Q: What does r²SCAN molecular dynamics give for one impact of a neutral 50 eV Ar atom on fluorinated monoclinic HfO2(-111), with 18.3 F per nm² (incident along the normal, aimed at a point 0.1 Å from the middle of the widest gap between the top atoms, on a line that passes 1.73 Å from F 1.0 Å above the top and 1.85 Å from F 0.3 Å above the top, slab at 0 K) (remark: the total energy wasn't well conserved; one trajectory, not a mean)?
A: The max. recoil KE of any O slab atom is 1.20 eV and the max. recoil KE of any Hf slab atom is 16.96 eV.

Task: estimate the harmonic transition-state theory on r²SCAN+rVV10//rev-vdW-DF2 result for the reaction Ru(cyclo[C(CHCH3)CHCHCHCH])(dmpd)* → Ru(dmpd)* + cyclo[C(CHCH3)CHCHCHCH]* on Ru(0001) (dmpd: 2,4-dimethylpentadienyl) (remark: the same calculation in rev-vdW-DF2 missed its lab check on barriers).
Answer: common logarithm of the rate constant of the back reaction in s⁻¹ per site, at 300 °C and unit coverages 2.9